Calculated properties

| compound | space group | system | method | Bader charge of one Y atom 4.7 Å from the defect center [e] | Y Bader charge averaged over 2 atoms located 4.9 Å from the center of the defect [e] | Bader charge of one O atom 5.0 Å from the defect center [e] | Bader charge of one O atom 5.4 Å from the defect center [e] | Bader charge of one Y atom 5.4 Å from the defect center [e] |
|---|---|---|---|---|---|---|---|---|
| cubic Y2O3 | Ia-3 | Al on Y's site next to Ge on Y's site, charge -1, on the Y site with 6 O at 2.25 to 2.33 Å and the Y site with 6 O at 2.28 Å | r2SCAN meta-GGA | 2.20 | 2.20 | -1.46 | -1.46 | 2.20 |